Simulation summary

- Ti4NbN5 (I4/m): r²SCAN logarithmic mean energy of the phonons that couple in r2SCAN 28.1 meV, London penetration depth without defects in r2SCAN 41 nm, coherence length without defects in r2SCAN 35 nm, spread of the superconducting gap over the Fermi surface in r2SCAN 75 %, product of λ and the phonons' mean square energy in r2SCAN 1100 meV²
- tetragonal Ac2PbSe (P4/mmm, #123): r²SCAN logarithmic mean energy of the phonons that couple in r2SCAN 8.9 meV, product of λ and the phonons' mean square energy 12 meV²
- Ra2Pt2Ag (Immm): r²SCAN logarithmic mean energy of the phonons that couple in r2SCAN 6.2 meV, product of λ and the phonons' mean square energy in r2SCAN 16 meV²
- tetragonal ZrAsTe (P4/nmm, #129): r²SCAN logarithmic mean energy of the phonons that couple in r2SCAN 16.7 meV, product of λ and the phonons' mean square energy in r2SCAN 102 meV²
- orthorhombic ScPt2Si (Cmcm, #63): r²SCAN logarithmic mean energy of the phonons that couple in r2SCAN 12.0 meV, product of λ and the phonons' mean square energy in r2SCAN 131 meV²
- NiAl2 (Fm-3m): r²SCAN logarithmic mean energy of the phonons that couple in r2SCAN 24.0 meV, product of λ and the phonons' mean square energy in r2SCAN 267 meV²
- hexagonal Cu2GeSb (P-6m2, #187): r²SCAN logarithmic mean energy of the phonons that couple in r2SCAN 9.8 meV, London penetration depth without defects in r2SCAN 33 nm, coherence length without defects in r2SCAN 588 nm, spread of the superconducting gap over the Fermi surface in r2SCAN 73 %, product of λ and the phonons' mean square energy in r2SCAN 89 meV²
- tetragonal Hf2Nb2In (P4/nmm, #129): r²SCAN logarithmic mean energy of the phonons that couple in r2SCAN 11.7 meV, London penetration depth without defects in r2SCAN 62 nm, coherence length without defects in r2SCAN 31 nm, spread of the superconducting gap over the Fermi surface in r2SCAN 58 %, product of λ and the phonons' mean square energy in r2SCAN 236 meV²